With PBE+D3, we obtain for a sheet of BiSbTe3 in R3m (3 layers) (remark: doubtful) an ionisation energy of 4.82 eV. Calculations on a sheet of Bi<sub>2</sub>ZnSe<sub>4</sub> with DFT-PBEsol yield an ionisation energy of 5.52 eV. Calculations on a (11-20) film of InN (about 7 Å thick, with Al for the outermost In) with DFT-r2SCAN yield an ionisation energy of 5.70 eV. Calculations on a sheet of Pt<sub>2</sub>Hf<sub>2</sub>SeS<sub>3</sub>Te<sub>4</sub> with HSEsol (remark: doubtful: the step to a band edge, which was taken from another method's bands, may not hold here) yield an ionisation energy of 4.72 eV. Calculations on a (11-20)-oriented AlN surface (9.4 Å slab) with HSE06@PBE yield an ionisation energy of 6.76 eV. When AlN (P63mc) is measured, the ionisation energy is 9.5 eV (air-exposed epitaxial film, unchanged after sputter and anneal, synchrotron ARUPS). With vdW-DF-cx, we obtain for the (10-10) surface of MgZnSe2 in P63mc (3.5 Å film) an ionisation energy of 5.99 eV. Calculations on the (110) surface of Cd2SSe in P4/mmm (11.0 Å film) with DFT-PBEsol yield an ionisation energy of 5.16 eV. With HSE06@PBE, we obtain for a (100)-oriented AlGa<sub>4</sub>P<sub>5</sub> surface in Imm2 (5.8 Å slab) an ionisation energy of 5.94 eV.